Simulation summary

HSE06 hybrid DFT gives the C_O defect in ferroelectric orthorhombic HfO2 (on the O site with 4 Hf neighbours at a mean 2.18 Å, net spin 0 μB at charge +6 and 1 μB at charge +5, in a metastable form at charge +5) (remark: it has rearranged away from the named sites; one charge is never the lowest (negative U); an unsure charge correction; a lower structure may be missing) an E(+5/+6) - E_VBM of 4.20 eV and an E_CBM - E(+5/+6) of 1.89 eV.